Computed values

- Ag2HgSiS3Te (Cm), (010) plane strained biaxially by -2%: HSE06 hybrid DFT theoretical band gap 1.18 eV
- Hf2TaNbCr8 (P-4m2): HSE06 hybrid DFT theoretical band gap 0.00 eV